First-principles data

optB88-vdW predicts that PdLi5 (space group P-62m) (using the Mg5Pd cell parameters) has a density of states within about 0.2 eV of the Fermi level of 0.359 states/eV per atom.

GGA-PBEsol gives GaCuRhTi (space group F-43m) (-2.4% biaxial strain parallel to (111)) a density of states within about 0.2 eV of the Fermi level of 0.782 states/eV per atom, a mean Fermi velocity of 2.814 10⁵ m/s, an energy relative to the unstrained cell of 15.35 meV/atom and a mean in-plane stress, positive in tension of -7.400 GPa.

rev-vdW-DF2 gives SnNi2Zr2 (space group Cmmm) a density of states within about 0.2 eV of the Fermi level of 0.650 states/eV per atom.

GGA-PBEsol predicts that Au2CuAsSe4 (space group I-42m) has a density of states within about 0.2 eV of the Fermi level of 0.513 states/eV per atom.

r²SCAN predicts that Pt3Cd (space group Pm-3m) has a density of states within about 0.2 eV of the Fermi level of 0.940 states/eV per atom.

LAK gives NiPtRu2 (space group Cmmm) (+2.4% biaxial strain parallel to (100)) a density of states within about 0.2 eV of the Fermi level of 1.520 states/eV per atom, a mean Fermi velocity of 3.457 10⁵ m/s, an energy relative to the unstrained cell of 17.44 meV/atom and a mean in-plane stress, positive in tension of 8.342 GPa.

HSE12s gives AuZrGe2 (space group P4/nmm) (remark: doubtful: the k-mesh, or the interpolation on it, may be too coarse) a density of states within about 0.2 eV of the Fermi level of 0.417 states/eV per atom.

r²SCAN gives Sr4Zn (space group I4/m) a density of states within about 0.2 eV of the Fermi level of 1.064 states/eV per atom.

LDA (VWN)+SOC predicts that 1T-TaS2 (+2.4% biaxial strain parallel to (0001), zero out-of-plane strain) has a density of states within about 0.2 eV of the Fermi level of 0.621 states/eV per atom and a mean Fermi velocity of 4.501 10⁵ m/s.

r²SCAN predicts that CuHf2H2 (space group I4/mmm) (using the Hf2PdH2 cell parameters) has a density of states within about 0.2 eV of the Fermi level of 0.606 states/eV per atom, a Drude plasma energy (mean over directions) of 4.220 eV, a Drude plasma energy (in the basal plane) of 4.266 eV, a Drude plasma energy (along c) of 4.127 eV, a resistivity times mean free path, ρλ (mean over directions) of 10.63 10⁻¹⁶ Ω m² and a resistivity times mean free path, ρλ (in the basal plane) of 9.950 10⁻¹⁶ Ω m².

HSE06 gives InAuAg2 (space group P4/mmm) a density of states within about 0.2 eV of the Fermi level of 0.237 states/eV per atom and a mean Fermi velocity of 14.38 10⁵ m/s.

optB86b-vdW gives AlCr2B (space group P63/mmc) (+1.6% axial strain in the [11-20] direction) a density of states within about 0.2 eV of the Fermi level of 0.874 states/eV per atom.